| Crystal | Symmetry | System | Functional | Theoretical band-gap energy [eV] |
|---|---|---|---|---|
| LuS₄Te₂Y₃ | P1, triclinic | C2 order | HSE06 hybrid DFT | 2.59 |